V8AlGe2 (space group C2/m), (001) surface, 11.2 Å film
functional: DFT-PBEsol
vacuum work function: 3.77 eV

intermetallic FeAl₅ (space group P2₁/m)
functional: DFT-HSE06
DOS near EF (about ±0.4 eV): 0.219 states/eV per atom

Hf4ZnAlN2 (space group P-6m2), (11-20) surface, 4.8 Å film
functional: AM05
DOS near EF (about ±0.2 eV): 0.665 states/eV per atom

Ga₂S₂Te, Bi on the Te site in a sheet, 1 out of 12
functional: SOGGA
vacuum work function: 5.16 eV

BaRh2F12 (space group P-1), neutral F vacancy (site 1 of 6), 30-atom cell, from the pure elements
functional: HSE06+D3(BJ)
remark: doubtful: it includes the strain energy of another functional's geometry
energy of formation: 1.87 eV

tungsten tin sulfide (WSnS₄) (space group C2/m)
functional: r2SCAN+D3(BJ)
mean interlayer distance: 5.968 Å

gold indium antimonide (Au₄In₂Sb) (space group P2₁/m)
functional: DFT (LDA)
DOS near EF (about ±0.4 eV): 0.396 states/eV per atom

intermetallic Y₄Ag (space group I4/mmm)
functional: SOGGA
DOS near EF (about ±0.2 eV): 1.506 states/eV per atom

BaNi3 (space group R-3m), (11-20) surface, 6.1 Å film
functional: DFT-HSE06
remark: doubtful: it includes the strain energy of another functional's geometry
surface energy γ: 0.47 J m-2

intermetallic Pd₃Ni (space group P4/mmm)
functional: DFT-r2SCAN
DOS near EF (about ±0.4 eV): 0.988 states/eV per atom
spin polarisation in the vicinity of the Fermi level: -50.42 %
maximum local spin moment: 1.097 Bohr magnetons

CdHg₃S₃Se (space group R3m)
functional: PET-MAD-S 1.6 (machine-learned potential)
volume per atom: 26.8 Å^3/atom

Sc4ZrRh5 (space group P4/mmm)
functional: DFT-r2SCAN
a-axis lattice constant: 3.247 Å
unit-cell parameter c: 15.98 Å

D022 tantalum trialuminide, Pt on the Al site (site 2 of 2), 1 out of 27
functional: r2SCAN+D3(BJ)
DOS near EF (about ±0.4 eV): 0.258 states/eV per atom

intermetallic YbHg (space group Pm-3m), Lu on the Yb site, 1 out of 16
functional: DFT-HSE06
remark: doubtful
DOS near EF (about ±0.4 eV): 0.469 states/eV per atom

intermetallic MnFe₂Cd (space group P4/mmm), Mg on the Mn site, 1 out of 8
functional: DFT-r2SCAN
DOS near EF (about ±0.4 eV): 0.730 states/eV per atom
spin polarisation in the vicinity of the Fermi level: -58.46 %
net μ_spin per cell: 70.81 Bohr magnetons
maximum local spin moment: 3.821 Bohr magnetons

intermetallic V₉Ir(0 1 0) slab (space group C2/m), 8.4 Å slab
functional: DFT-PBEsol
DOS near EF (about ±0.2 eV): 1.211 states/eV per atom

D1a MoNi₄(1 0 1) slab, 8.9 Å slab
functional: BEEF-vdW
remark: doubtful: it includes the strain energy of another functional's geometry
surface energy γ: 2.67 J m-2

Hf3RhCo2 (space group Cmmm), (100) surface, 4.5 Å film
functional: DFT-r2SCAN
surface energy γ: 1.66 J m-2

Au₂GeSb(0 0 1) slab (space group Pmmn), 14.8 Å slab
functional: PET-MAD-S 1.6 (machine-learned potential)
surface energy γ: 0.42 J m-2

BiAs3Se6 (space group P21/m), Sb substituting for Se (site 2 of 6), 1 in 24
functional: DFT-HSE06
calculated HOMO-LUMO gap: 0.000 eV

D022 vanadium trialuminide, Rh on the vanadium site, 1 out of 9
functional: r2SCAN+SOC
remark: doubtful: it includes the strain energy of another functional's geometry
ΔE_sub: -0.45 eV

intermetallic HfIrAl₂ (space group Cmcm), Au on the Ir site, 1 out of 8
functional: r2SCAN+rVV10
remark: doubtful: it includes the strain energy of another functional's geometry
ΔE_sub: 0.80 eV

CNb₄O₈Sr₂Ta (space group Imma), two dopants in close proximity
functional: DFT-PBEsol
remark: doubtful
binding energy Eb of the defect pair (negative for attraction): 1.224 eV

Cs₂H₂S₄Th(1 1 0) slab (space group P-1), 9.8 Å slab
functional: DFT-HSE06
CBM depth below vacuum: 1.65 eV